Compound & Space group & Case & Functional & Remark & Result & lab value \\
\hline
Mo$_{2}$TiWS$_{8}$ & Imm2 & neutral Ti on the Mo site (Ti$_\text{Mo}$), 24-atom cell, from the pure elements & DFT (LDA) & doubtful: it includes the strain energy of another functional's geometry & formation energy -0.25 eV & - \\
Cr$_3$Si$_4$(110) & I4/mmm & 8.5 Å thick layer & mBEEF & - & work function 4.47 eV & - \\
Sr$_2$AlGeAs(100) & P2$_1$/m & 14.6 Å thick layer & DFT (r2SCAN) & - & surface energy 0.38 J/m² & - \\
YbNi$_4$As$_2$(001) & P4$_2$/mnm & 3.7 Å thick layer & hybrid DFT (HSE06) & doubtful: it includes the strain energy of another functional's geometry & surface energy 1.43 J/m² & - \\
CeIr$_2$Ge$_2$(100) & P4/nmm & 8.4 Å thick layer & SOGGA & - & magnetic moment 0.00 μB per atom & - \\
Mg2Ga2S2Se3 & P-3m1 & sheet, 2 layers & HISS & - & electron effective mass 0.15 electron masses & - \\
NiCdF$_6$ & R-3 & neutral Ni self-interstitial (Ni$_\text{i}$), supercell of 32 atoms & DFT (r2SCAN) & - & calculated widest gap near the Fermi level 0.697 eV; calculated gap between filled and empty levels 0.000 eV & - \\
CaMg$_2$N$_2$ & P-3m1 & Si-on-N substitution (SiN), 1/12 substitution & PET-OMat-S (machine-learned potential) & - & substitution energy 4.25 eV & - \\
SrCrO4 & Imma & - & hybrid DFT (HSE06) & - & density 3.638 g/cm³; mean distance to the nearest neighbour 1.782 Å; lattice constant a 5.703 Å; lattice constant b 8.270 Å; lattice constant c 7.884 Å; mean distance from Sr to its 6 nearest neighbours 2.560 Å & SrCrO4 (monoclinic, P21/c): density 3.895 g/cm³ (288 K) \\
PtPdTe$_3$S & P3m1 & free-standing 2D crystal, 1L & HSE06+D3(BJ) & - & calculated band gap 0.00 eV & - \\
Mg$_6$TlIn$_3$Ga$_6$ & C2 & - & DFT (r2SCAN) & doubtful: it includes the strain energy of another functional's geometry & energy of mixing from Mg3In2Ga3 and Mg3Tl2Ga3 in the Immm structure 2.835 meV/atom & - \\
Pb$_8$SSe$_6$Te & Cmmm & neutral Te-on-Pb antisite (TePb) (next to 6 Se), supercell of 32 atoms & r²SCAN0 & doubtful: the moment doesn't fit the electron count, so bands are partly filled on this k-mesh & calculated gap between filled and empty levels 0.000 eV; net spin moment of the cell 1 μB; largest spin moment on one atom 0.523 μB & - \\